Computed values

| Formula | Space group | Method | Result |
|---|---|---|---|
| Ca4Ga2N | I41/amd, No. 141 | r²SCAN | Ca 3d partial density of states at the Fermi level per eV per Ca atom 0.20; Ga 4s partial density of states at the Fermi level per eV per Ga atom 0.009; Ga 4p partial density of states at the Fermi level per eV per Ga atom 0.53; N 2p partial density of states at the Fermi level per eV per N atom 0.024 |
| YCo2GeN | Cmcm | r²SCAN | Y 4d partial density of states at the Fermi level per eV per Y atom 0.22; Co 3d partial density of states at the Fermi level per eV per Co atom 0.81; Ge 4s partial density of states at the Fermi level per eV per Ge atom 0.026; Ge 4p partial density of states at the Fermi level per eV per Ge atom 0.17; N 2p partial density of states at the Fermi level per eV per N atom 0.20 |
| ScMgGaAl | Pmmm, No. 47 | r²SCAN | Sc 3d partial density of states at the Fermi level per eV per Sc atom 0.56; Ga 4s partial density of states at the Fermi level per eV per Ga atom 0.015; Ga 4p partial density of states at the Fermi level per eV per Ga atom 0.19; Al 3p partial density of states at the Fermi level per eV per Al atom 0.20 |
| Ca2Au3Zn4Al | P-4m2, No. 115 | r²SCAN | Ca 3d partial density of states at the Fermi level per eV per Ca atom 0.57; Au 5d partial density of states at the Fermi level per eV per Au atom 0.072; Zn 3d partial density of states at the Fermi level per eV per Zn atom 0.008; Al 3p partial density of states at the Fermi level per eV per Al atom 0.66 |
| Ti5Ni3 | I4/mcm, No. 140 | r²SCAN | Ti 3d partial density of states at the Fermi level per eV per Ti atom 1.47; Ni 3d partial density of states at the Fermi level per eV per Ni atom 0.48 |
| YVGe | P4/nmm | r²SCAN | Y 4d partial density of states at the Fermi level per eV per Y atom 0.32; V 3d partial density of states at the Fermi level per eV per V atom 0.75; Ge 4s partial density of states at the Fermi level per eV per Ge atom 0.003; Ge 4p partial density of states at the Fermi level per eV per Ge atom 0.045 |
| Nb6FeNi | I4/mmm, No. 139 | r²SCAN | Nb 4d partial density of states at the Fermi level per eV per Nb atom 0.74; Fe 3d partial density of states at the Fermi level per eV per Fe atom 0.70; Ni 3d partial density of states at the Fermi level per eV per Ni atom 0.59 |
| Zr6RuSb2 | P-62m, No. 189 | r²SCAN | Zr 4d partial density of states at the Fermi level per eV per Zr atom 1.08; Ru 4d partial density of states at the Fermi level per eV per Ru atom 0.84; Sb 5s partial density of states at the Fermi level per eV per Sb atom 0.009; Sb 5p partial density of states at the Fermi level per eV per Sb atom 0.087 |
| Sr5YSe6 | C2/m, No. 12 | r2SCAN+rVV10 | Sr 4d partial density of states at the Fermi level per eV per Sr atom 0.31; Y 4d partial density of states at the Fermi level per eV per Y atom 0.80; Se 4p partial density of states at the Fermi level per eV per Se atom 0.027 |
| MgMn10N8 | C2/m, No. 12 | r²SCAN | Mn 3d partial density of states at the Fermi level per eV per Mn atom 0.46; N 2p partial density of states at the Fermi level per eV per N atom 0.15 |
| YCoZn | Amm2, No. 38 | r²SCAN | Y 4d partial density of states at the Fermi level per eV per Y atom 0.71; Co 3d partial density of states at the Fermi level per eV per Co atom 0.71; Zn 3d partial density of states at the Fermi level per eV per Zn atom 0.013 |
| MnTi3Se6 | R-3, No. 148 | r²SCAN | Mn 3d partial density of states at the Fermi level per eV per Mn atom 0.17; Ti 3d partial density of states at the Fermi level per eV per Ti atom 1.22; Se 4p partial density of states at the Fermi level per eV per Se atom 0.074 |